Simulation summary

Within r2SCAN meta-GGA, VAu4 [I4/m] is found to have a root mean square atomic displacement (V, ∥ c, 298 K) of 0.086 Å, a V RMS displacement ⊥ c at 298 K of 0.088 Å, a root mean square atomic displacement (Au, ∥ c, 298 K) of 0.087 Å and an Au RMS displacement ⊥ c at 298 K of 0.089 Å.
MgZnS2 [P3m1] was studied in r2SCAN meta-GGA, where its root mean square atomic displacement (Mg, ∥ c, 298 K) equals 0.111 Å, its Mg RMS displacement ⊥ c at 298 K equals 0.108 Å, its root mean square atomic displacement (Zn, ∥ c, 298 K) equals 0.108 Å, its Zn RMS displacement ⊥ c at 298 K equals 0.109 Å, its root mean square atomic displacement (S, ∥ c, 298 K) equals 0.098 Å and its S RMS displacement ⊥ c at 298 K equals 0.099 Å.